r2SCAN meta-GGA run on Ca₂Pt₃Si₄Ti in No. 115 finished: bulk elastic modulus = 126 GPa
r2SCAN meta-GGA run on CrSn₂Zr₆ in No. 189 finished: Sn 5p orbital occupancy per atom = 3.1, normalized first moment of the occupied Sn 5p projected density of states about EF = -2.60 eV
r2SCAN meta-GGA run on Ag₄GdY₃ in No. 123 finished: volume = 24 Å³/atom
r2SCAN meta-GGA run on KLiPaS3 in Cmcm finished: closest Li–S contact distance = 2.38 Å, closest Pa–S contact distance = 2.75 Å, closest K–S contact distance = 3.25 Å
r2SCAN meta-GGA run on RhZn₂ in No. 70 finished: formation energy = -0.4 eV per atom
r2SCAN+U run on CoFeF6 in P-1 finished: C44 = 55.6 GPa, C55 = 46.7 GPa, C66 = 21.7 GPa, C14 = -30.3 GPa, C15 = -4.7 GPa, C16 = 2.7 GPa
r2SCAN meta-GGA run on As₂NiPdSr in No. 129 finished: orbital-resolved DOS at EF for Sr 4d (eV⁻¹ per Sr atom) = 0.37, orbital-resolved DOS at EF for Ni 3d (eV⁻¹ per Ni atom) = 0.93, orbital-resolved DOS at EF for Pd 4d (eV⁻¹ per Pd atom) = 0.28, orbital-resolved DOS at EF for As 4s (eV⁻¹ per As atom) = 0.046, orbital-resolved DOS at EF for As 4p (eV⁻¹ per As atom) = 0.49
r2SCAN meta-GGA run on IrMgSr in No. 62 finished: average QTAIM atomic volume of Sr = 19.0 Å3, average QTAIM atomic volume of Mg = 7.5 Å3, average QTAIM atomic volume of Ir = 42.1 Å3